Simulation summary

Formula	Case	Theory	Remark	Result
*CH₃CHCH → *CH₃CCH + *H on the Al/Ni-terminated NiAl(110) facet	-	rev-vdW-DF2	this method missed its lab check	activation barrier relative to the adsorbed reactant 0.67 eV
H-transfer step from adsorbed CH₃CH to the Ru(0001) surface, CH₃CH* → CH₃C* + H*	-	RPBE//rev-vdW-DF2	-	activation barrier relative to the adsorbed reactant 0.03 eV
Al(CH₃)Cl₂* → AlCl₂* + CH₃* on Al/Co-terminated CoAl(110)	-	RPBE//rev-vdW-DF2	-	activation barrier relative to the adsorbed reactant 0.63 eV; transition-state energy referenced to the vapor-phase reactant -0.15 eV
F-transfer step from adsorbed BH₂F to the W(110) surface, BH₂F* → BH₂* + F*	-	RPBE//rev-vdW-DF2	-	activation barrier relative to the adsorbed reactant 0.58 eV; transition-state energy referenced to the vapor-phase reactant -1.12 eV
decomposition of adsorbed Ti(N(CH₃)₂)(NH) to adsorbed Ti(NH) and N(CH₃)₂ species on the N/Ti-terminated (100) surface of TiN	-	RPBE//rev-vdW-DF2	an earlier saddle may be higher	activation barrier relative to the adsorbed reactant 1.60 eV
the reaction Zn(C2H5)(acac)* → Zn(acac)* + C2H5* on Cu(111)	acac: acetylacetonate	rev-vdW-DF2	this method missed its lab check	activation barrier relative to the adsorbed reactant 0.29 eV; transition-state energy referenced to the vapor-phase reactant -0.90 eV
reaction cyclo[CH(SiH)CHCHCHCH]* → cyclo[CH(Si)CHCHCHCH]* + H* on Ni/Si-terminated NiSi(010) (axes b < a < c)	-	optB88-vdW//rev-vdW-DF2	the same calculation in rev-vdW-DF2 missed its lab check	activation barrier relative to the adsorbed reactant 0.71 eV
the reaction cyclo[C(CHCH)CHCHCHCH]* → cyclo[C(CHC)CHCHCHCH]* + H* on Rh(111)	-	optB88-vdW//rev-vdW-DF2	the same calculation in rev-vdW-DF2 missed its lab check	activation barrier relative to the adsorbed reactant 0.62 eV